Within PBEsol on HSE06 geometries, N on B's site next to interstitial H in h-BN (P63/mmc) (at the measured lattice, charge 0, spin 1/2, about Cs symmetry, nucleus: H with 1 N at 1.00 Å, part of the defect, 1.99 Å from the atom with the most spin) is found to have an isotropic component of the ¹H hyperfine tensor of 6.39 MHz, a ¹H anisotropic hyperfine constant b (A∥ = a + 2b) of 5.69 MHz and an atomic spin population (Voronoi partitioning) of 0.013 electrons.